Calculated properties

unmodified AlN (10-10) surface, ordered monolayer of the amine C10H6F17N (R-NH2 → RNH2*, R = 1H,1H,2H,2H-perfluorodecyl), surface density 2.59 molecules per nm², 2 in each cell | optB88-vdW on rev-vdW-DF2 geometries (remark: this kind of calculation missed its lab check; such changes were mostly too negative; protons moved, so the layer isn't quite the equation's product) | work function shift ΔΦ on coating (vacuum-level step, excluding band bending): -0.56 eV
unmodified NiAl (110) surface, ordered monolayer of the amine C8H19N (R-NH2 → RNH2*, R = octyl), surface density 3.46 molecules per nm², 2 in each cell | r2SCAN+rVV10 on rev-vdW-DF2 geometries (remark: this kind of calculation missed its lab check; such changes were mostly too negative) | coating-induced work function change: -2.62 eV
bare m-ZrO₂(-111) surface, ordered monolayer of the thiol C12H23F3S (R-SH → RS* + H*, R = 12,12,12-trifluorododecyl, H* on a surface anion), surface density 4.51 molecules per nm², 2 in each cell | rev-vdW-DF2 (remark: this kind of calculation missed its lab check; such changes were mostly too negative; protons moved, so the layer isn't quite the equation's product) | work function shift ΔΦ on coating (vacuum-level step, excluding band bending): 0.86 eV
unmodified aluminum (111), ordered monolayer of the carboxylic acid C11H5F17O2 (R-COOH → RCOO* + ½ H2, R = 1H,1H,2H,2H-perfluorodecyl), surface density 2.42 molecules per nm², 1 in each cell | optB88-vdW on rev-vdW-DF2 geometries (remark: this kind of calculation missed its lab check; such changes were mostly too negative; noisy by about 0.05 eV; a thicker slab binds a little more weakly) | coating-induced work function change: -0.68 eV
unmodified rhodium (111), ordered monolayer of the phosphonic acid C12H11O3P (R-PO(OH)2 → RPO3H* + ½ H2, R = biphenyl-4-yl), surface density 4.02 molecules per nm², 2 in each cell | r2SCAN+rVV10 on rev-vdW-DF2 geometries (remark: this kind of calculation missed its lab check; such changes were mostly too negative) | coating-induced work function change: -1.63 eV
unmodified tantalum (110), ordered monolayer of the phosphonic acid C12H24F3O3P (R-PO(OH)2 → RPO3H* + ½ H2, R = 12,12,12-trifluorododecyl), surface density 3.72 molecules per nm², 2 in each cell | rev-vdW-DF2 (remark: this kind of calculation missed its lab check; such changes were mostly too negative) | coating-induced work function change: -0.89 eV
unmodified platinum (111), ordered monolayer of the carboxylic acid C19H38O2 (R-COOH → RCOO* + ½ H2, R = octadecyl), surface density 4.28 molecules per nm², 2 in each cell | rev-vdW-DF2 (remark: this kind of calculation missed its lab check; such changes were mostly too negative) | coating-induced work function change: -2.02 eV
bare tetragonal SrTiO3(001), TiO2-ended, ordered monolayer of C6H6O (R-OH → RO* + H*, R = phenyl, H* on a surface anion), surface density 3.3 molecules per nm², 1 in each cell | optB88-vdW on rev-vdW-DF2 geometries (remark: this kind of calculation missed its lab check; such changes were mostly too negative) | work function shift ΔΦ on coating (vacuum-level step, excluding band bending): -0.31 eV